Computed values

At the LDA level, Hf5S2Se6Te2 [P3m1, trigonal] (biaxially strained by +1.2% in the (0001) plane) shows a near-Fermi-level density of states (DOS, window half-width ≈ 0.4 eV) of 0.217 states/eV per atom.